Calculated properties

m-HfO2, Hf-site Si, net spin 1 μB at charge -1 and 0 μB at charge -2; HISS (remark: the host also self-traps holes; such values missed their lab check); vertical emission energy if radiative (hole capture at charge -2): 4.44 eV